DFT results

wurtzite GaN (P63mc), Li on Ga's site next to Mg on Ga's site, charge -1, spin 1, about Cs symmetry | r2SCAN on HSE06 geometries | total net spin on gallium atoms -0.04 electrons | total net spin on lithium atoms 0.06 electrons | total net spin on magnesium atoms 0.00 electrons | total net spin on nitrogen atoms 1.98 electrons